DFT results

At the optB88-vdW//rev-vdW-DF2 level, PF3(ads) on NiAl(110) with Al/Ni termination (remark: the same calculation in rev-vdW-DF2 missed its lab check on binding energies) shows a G_ads (harmonic), 10 Pa, 200 °C of 0.25 eV, a G_ads (harmonic), 10 Pa, 300 °C of 0.50 eV and a G_ads (harmonic), 10 Pa, 400 °C of 0.74 eV. According to LAK on r²SCAN+rVV10 geometries, 2H-MoS2 (P63/mmc) with a substitutional P_S density of 7.7×10²⁰ cm⁻³ (2.08% of the S sublattice) (bulk layered material, ordered neutral dopants, lattice constants fixed at pristine r2SCAN+rVV10 values, SOC neglected) (remark: not checked against measurements) has a Fermi level depth below the valence band maximum (undoped host, rigid-band approximation, same hole concentration) of 0.386 eV and an electronic density of states at EF from the undoped band structure, held rigid with the same number of valence band holes of 3.3e+21 per eV per cm³. At the r²SCAN+rVV10 level, RuO4/Cl/Si0.5Ge0.5(100)-(2×1) with 1 ML Cl, i.e. one Cl per surface dimer atom (not dissociated, surface concentration 0.82E14 cm-2) (remark: one random arrangement of the alloy; at best metastable, as a reacted form is lower in r2SCAN+rVV10; a bond of the surface opens) shows a net QTAIM charge of the adsorbate of -1.65 e and an adsorption-induced vacuum level shift of 0.03 eV. At the LDA level, Pca2₁ HfO2 with 12.5% Ce on the cation sites (zero stress, single Hf28Ce4O64 SQS, homogeneous polarization switching via the tetragonal phase) (remark: the same calculation in r2SCAN+rVV10 missed its lab check; real films switch at far lower fields) shows a theoretical intrinsic coercivity from the steepest slope of the polarization-reversal path, forward of 13.1 MV/cm and an intrinsic Ec from the steepest slope of the path (backward) of 12.5 MV/cm. At the r²SCAN+rVV10//rev-vdW-DF2 level, the reaction MoI4* + SiH3* → MoI3* + SiH3I* on Si-terminated tetragonal MoSi2(112) (remark: this method puts whole depositions too far uphill) shows a reaction energy with each species adsorbed separately of -0.61 eV. According to rev-vdW-DF2, cyclo-CCHCHCHCH_ads at the Mo(111) surface has a shortest adsorbate-to-substrate C–Mo bond distance of 2.34 angstrom, a longest carbon-carbon bond length in the adsorbate of 1.47 angstrom and a longest intra-adsorbate C-H bond length of 1.10 angstrom. At the transition-state theory on rev-vdW-DF2//r²SCAN+rVV10 level, the reaction HfCl4 → HfCl3* + Cl* at a full inhibitor layer of trimethoxy(phenyl)silane (bound by SiPh(OMe)3 + H* → SiC8H11O2* + CH4O; 2.5 per nm²) on amorphous HfO2 surface bearing 6.7 OH groups per nm² (1.19 nm² surface unit cell, gas-phase pressure of 10 Pa) (remark: not checked against measurements; an unconfirmed saddle; one patch of a glass that a learned potential made; with estimated vibrations) shows a log10 of the first-order rate constant for reaction of the adsorbed species, in s⁻¹, at 250 °C of -6.7. At the r²SCAN + Boltzmann transport with a constant mean free path level, LuIr3B2 (space group P6/mmm) (r²SCAN geometry) (remark: this method missed its lab check; the mean Hall coefficient's sign depends on the scattering that is assumed; the bands' parts of the mean Hall coefficient nearly cancel, so unequal scattering could change even its sign; so anisotropic that a polycrystal's value can lie far from the mean) shows an ordinary low-field Hall coefficient RH for B ∥ a at 295 K (negative for electrons) of 1.37 ×10⁻¹⁰ m³/C, a RH (ordinary, B → 0, B ∥ c, T = 295 K, negative if electron-like) of -4.93 ×10⁻¹⁰ m³/C and a direction-averaged ordinary low-field Hall coefficient RH at 295 K (negative for electrons) of -0.730 ×10⁻¹⁰ m³/C. According to r2SCAN, a Ga atom (bonded to 4 O; 3.17 Å from the defect) at an O vacancy (charge +2; the missing O was bonded to 2 In and 2 Zn; nearest metals Zn at 1.9 Å, In at 2.2 Å, In at 2.3 Å, Zn at 2.6 Å and Ga at 3.2 Å) in amorphous phase of In-Ga-Zn-O with 5:1:6 cation stoichiometry (remark: not checked against measurements; a learned potential made the glass; without the cell's charged background, about 0.2 eV higher per unit of positive charge; with the core hole its sign may differ) has a Ga 1s BE shift (initial state only) vs. mean Ga BE of the defect-free film of 0.10 eV and a defect-induced initial-state shift in the Ga 1s binding energy of the same atom of 0.06 eV. At the transition-state theory on optB88-vdW//r²SCAN+rVV10 level, the reaction MoCl5 → MoCl4* + Cl* at a full inhibitor layer of dichlorodimethylsilane (bound by SiMe2Cl2 + H* → SiC2H6Cl* + HCl; 3.6 per nm²), less one molecule per cell, on amorphous Al2O3 surface bearing 7.2 OH groups per nm² (1.11 nm² surface unit cell, gas-phase pressure of 10 Pa) (remark: not checked against measurements; in the adsorbed product the ligand only bridges to the surface; one patch of a glass that a learned potential made; the product can fall back, so it assumes a further step that takes 1 s; the slab has a lower form; with estimated vibrations) shows a log10 of the net rate per site in s⁻¹ at 250 °C, ignoring competing reactions of -12.3, a log10 of the net rate per site in s⁻¹ at 400 °C, ignoring competing reactions of -12.7 and a log10 of the net rate per site in s⁻¹ at 550 °C, ignoring competing reactions of -12.9. According to HSE06 on r²SCAN geometries, the 30-degree Shockley partial in BAs (space group F-43m) (Burgers vector 1/6⟨112⟩, line along ⟨110⟩, glide plane (111), core structure: glide set, with its core atoms paired along the line, dipole array with cores 16 Å apart) (remark: this method missed its lab check) has an E_HOMO − E_VBM(bulk) over both dislocation cores, with bulk Eg = 1.84 eV of 0.12 eV and a LUMO energy above the bulk valence-band edge, both cores considered, with a bulk bandgap of 1.84 eV of 1.16 eV. At the HSE06 on r²SCAN geometries level, an In atom (bonded to 6 O at 2.08 to 2.34 Å) (the higher in coupling of 2 such) in amorphous oxide of In and Ga in the atomic ratio 3:1 (pristine, quenched model 4) (remark: such values missed their lab check, which had only other elements; a learned potential made the glass) shows a ¹¹⁵In nuclear quadrupole coupling constant (C_Q) of 165 MHz. At the transition-state theory on HSE06-D3(BJ)//r²SCAN+rVV10 level, the reaction [C6H4N3]* + HfCp(NMe2)3 → NMe2* + [C6H4N3]Hf(C5H5)(NMe2)2 (HfCp(NMe2)3 = (cyclopentadienyl)tris(dimethylamido)hafnium) at a full inhibitor layer of benzotriazole (bound by benzotriazole + OH* → C6H4N3* + H2O; 2.1 per nm²), less one molecule per cell, on amorphous SiO2 with 4.1 OH per nm² (1.45 nm² cell, gas at 10 Pa) (remark: not checked against measurements; an unconfirmed saddle; one patch of a glass that a learned potential made; the reference layer relaxed to a lower form; the slab has a lower form; with estimated vibrations) shows a log10 of the first-order rate constant for reaction of the adsorbed species, in s⁻¹, at 250 °C of 1.1. According to LDA, Mg-Ge co-doped wurtzite AlN with 12.5% Mg and 12.5% Ge on the cation sites (zero stress, one Al36Mg6Ge6N48 special quasirandom structure (SQS)) (remark: the same calculation in r2SCAN+rVV10 missed its lab check) has a square of the thickness-mode electromechanical coupling factor kt of 7.4 %. According to ωB97M-V/C-PCM//B3LYP-D4, the Si-O bond-breaking step in wet etching of Al silicate by aqueous H3PO4 (cluster model Si(OH)3-OAl(OH)2(H2O)) (extra explicit waters: 3, etchant: 1 M, mechanism: associative) (remark: this method missed its lab check; includes the metal's uptake of water; the metal may hold too few waters; forms with a further bridge, which can be much lower, were left out) has a Gibbs free energy of the product complex relative to the separated reactants at 25 °C of -0.9 kJ/mol. At the ωB97M-V/C-PCM//B3LYP-D4 level, the aqueous conversion of H3PO4 and Ge(OH)3(NH2) into NH3 and P(O)(OH)2(OGe(OH)3) (purely implicit solvation in pure water, undissociated molecules at 1 M) (remark: checked against only a few measurements) shows a G(products) − G(reactants) at 25 °C of -18.8 kJ/mol. At the harmonic transition-state theory on r²SCAN+rVV10//rev-vdW-DF2 level, dissociation of adsorbed (CH3)3CN into CH3C(CH2)(CH3)N* and H* on Si-terminated Mo3Si(110) (remark: the same calculation in rev-vdW-DF2 missed its lab check on barriers) shows a log10 k_fwd (s⁻¹) at 200 °C of -1.0, a log10 k_fwd (s⁻¹) at 300 °C of 1.4, a log10 k_fwd (s⁻¹) at 400 °C of 3.0 and a 300 °C reverse rate constant per site at unit coverages, log10(k/s⁻¹) of 3.4. At the r²SCAN+rVV10 level, wurtzite-structure AlN with 4.17% of its cation sites occupied by B (zero stress, one Al46B2N48 special quasirandom structure (SQS)) shows a CN_eff(Al) of 4.0, an average length of bonds to Al of 1.886 angstrom, a CN_eff(B) of 4.0, an average length of bonds to B of 1.666 angstrom, a CN_eff(N) of 3.9 and an average length of bonds to N of 1.870 angstrom. At the transition-state theory on PBEsol level, a single Ir adatom on Ti(0001) under 3% of biaxial tension (remark: not checked against measurements) shows a surface-diffusion hop rate per path, lowest-barrier direction, 25 °C of 3.8e+06 s⁻¹, a surface-diffusion hop rate per path, lowest-barrier direction, 100 °C of 5.6e+07 s⁻¹, a surface-diffusion hop rate per path, lowest-barrier direction, 250 °C of 1.2e+09 s⁻¹ and a surface-diffusion hop rate per path, lowest-barrier direction, 400 °C of 6.5e+09 s⁻¹. According to transition-state theory on optB88-vdW//r²SCAN+rVV10 (no better than guessing on published processes), the initial uptake of bis(2,4-dimethylpentadienyl)ruthenium after the inhibitor acetic acid (100 Pa; a full layer wherever it stays) on pristine Ru(0001) against a methylated amorphous SiO2 model of SiOCH bearing 2.8 Si-CH3 and 1.4 OH groups per nm² (at 10 Pa precursor) (remark: r2SCAN+rVV10 missed its lab check on sticking probabilities; first steps on ideal surfaces, not a film's selectivity; one patch of a glass that a learned potential made; the slab may have a lower form; this approach missed its lab check on selectivity; uptake on Ru(0001) is rough; uptake on SiOCH is rough) has a base-10 logarithm of the uptake rate on Ru(0001) relative to SiOCH at 150 °C of -25.8, a base-10 logarithm of the uptake rate on Ru(0001) relative to SiOCH at 250 °C of -21.2 and a base-10 logarithm of the uptake rate on Ru(0001) relative to SiOCH at 350 °C of -18.2. According to optB88-vdW//r²SCAN+rVV10, the reaction Hf(OtBu)4 → C16H35HfO4* + H* (by C-H scission; Hf(OtBu)4 = tetrakis(tert-butoxo)hafnium) at a full inhibitor layer of bis(dimethylamino)dimethylsilane (bound by SiMe2(NMe2)2 → SiC4H12N* + C2H6N*; 1.3 per nm²) on bare W(110) (1.48 nm² cell) (remark: not checked against measurements; the inhibitors move aside, over an unknown barrier) has an ETS relative to the separated reactants of 0.58 eV, an activation energy Ea referenced to the adsorbed state of 1.75 eV, an inhibitor-induced shift in transition-state energy (inhibited minus uninhibited surface, each at its best site) of 2.94 eV and an energy of the adsorbed products relative to the separated reactants of -0.18 eV. According to ωB97M-V/SMD//B3LYP-D4 with no outer waters, the complexation of aqueous [TaF3(OH)2(H2O)] by HF to form [TaF4(OH)(H2O)] with loss of H2O (remark: not checked against measurements, and ωB97M-V/SMD's mean absolute error on binding constants is 8.1 log units) has a base-10 logarithm of the equilibrium constant at 25 °C of 8.5 and a ΔG° of reaction at 25 °C of -48.5 kJ/mol. According to r²SCAN + Landauer transport, the contact between the (110) face of body-centered cubic molybdenum and the (0001) face of NbSi2 in the C40 structure (bottom-up sequence, lattice matching 11:4 (surface cells), largest strain 2.4%, in-plane rotation of close-packed rows 11° per successive crystal) (remark: this method missed its lab check on sharp joins of pure metals; an idealized interface) has a resistance-area product of 2.23 fΩ m², a mean electron reflection probability for incidence from the lower Mo of 78.7 %, an average electron reflection probability on incidence from the upper NbSi2 of 30.5 % and a Landauer G/A of 0.2444 ×10¹⁵ S/m². According to LAK on r²SCAN geometries, a Ga atom (bonded to 4 O; 3.72 Å from the defect) at an O vacancy holding one H (charge +1; as H on metal; the missing O was bonded to 2 Ga and 1 Zn; nearest metals Zn at 1.9 Å, Ga at 2.1 Å, Ga at 2.2 Å, Ga at 3.2 Å and Zn at 3.2 Å) in amorphous Ga-Zn oxide (Ga:Zn = 1:1) (remark: such values missed their lab check; a learned potential made the glass) has a C_Q(⁷¹Ga) of 14.8 MHz. At the ωB97M-V/SMD//B3LYP-D4 with 12 explicit outer waters level, the aqueous equilibrium [Mg(H2O)6]²⁺ + Cl⁻ ⇌ [MgCl(H2O)5]⁺ + H2O (remark: this method missed its lab check; the method's mean absolute error on like measurements is 1.8 log units) shows a log₁₀ K_bind (25 °C) of -1.8 and a ΔG° of reaction at 25 °C of 10.2 kJ/mol. According to r²SCAN-D4//PBE0-D3(BJ), the gas-phase reaction Sc(Me-amd)3 → Sc(Me-amd)2 + Me-amd (Me-amd: N,N'-dimethylacetamidinato) (remark: not checked against measurements) has a bond dissociation enthalpy at 298 K of 431.1 kJ/mol. At the r2SCAN level, a Zn atom (bonded to 3 O; to 4 O without the defect; 2.56 Å from the defect) at an O vacancy (charge 0; the missing O was bonded to 1 In and 2 Zn; nearest metals In at 2.0 Å, Zn at 2.2 Å, Zn at 2.6 Å, Ga at 3.1 Å and Ga at 3.3 Å) in reduced-density amorphous InGaZnO4 (ρ = 4.75 g cm⁻³) (remark: such values missed their lab check; a learned potential made the glass; includes a lasting rearrangement of the glass) shows a ⁶⁷Zn quadrupole coupling C_Q (eQV_zz/h) of 47.0 MHz and an EFG tensor asymmetry of 0.79. At the r²SCAN on HSE06 geometries level, the vacancy–B complex (V_Ga–B_Ga) in GaN (charge 0, spin 3/2, about C1 symmetry, nucleus: Ga with 4 N at 1.93 to 1.99 Å, 1.99 Å from the atom with the most spin) shows a nuclear quadrupole coupling constant (NQCC) of gallium-69 of 15.5 MHz and a spin-up minus spin-down electron count in the atom's Voronoi cell of -0.009 electrons. At the r²SCAN+rVV10 level, tetragonal P42/nmc ZrO2 with La and Ta substituting 6.25% and 6.25% of the cations, respectively (Zr28La2Ta2O64 SQS supercell, one configuration, matched to the polar phase's (001) plane at +2% biaxial strain, own lowest-energy orientation) (remark: the tetragonal cell is distorted, and is tetragonal only on average) shows a V per cation of 35.57 Å3 and an average in-plane stress (positive = tensile, negative = compressive) of 5.3 GPa. According to PBEsol, a F substitutional on C in 4H-SiC (polytype 4H, h site of the C sublattice, charge q = +1, relaxed geometry with off-site F) (remark: from a small supercell, whose images affect the defect strongly) has an interatomic distance between F and the closest of the silicon atoms neighboring it or its unrelaxed position of 1.75 angstrom, a fluorine–silicon separation (2nd closest Si atom neighbouring F or its initial position) of 1.89 angstrom, a F–Si distance (3rd to 4th nearest Si among the neighbors of F and of its initial site) of 2.49 angstrom and an interatomic distance between F and the closest of the carbon atoms neighboring it or its unrelaxed position of 2.50 angstrom. According to ωB97X-D3(BJ), the product complex of the gas-phase ligand exchange Pt(acac)2 + Zn(C2H5)2 → Pt(C2H5)(acac) + Zn(C2H5)(acac) (singlet; acac: acetylacetonate) has a r(Zn–O) for the bond made in the reaction of 1.99 angstrom and a Mayer bond order of the Zn–O bond formed in the reaction of 0.76. At the r2SCAN level, an added zinc atom in amorphous SiO2 with OH/Si = 1/6 (q = 0 e, averaged over the simulation cells) (remark: not checked against measurements; the glass is a bond-switching model; a lower path may be missing) shows an Em (10 Å, from lowest-energy site) of 2.36 eV.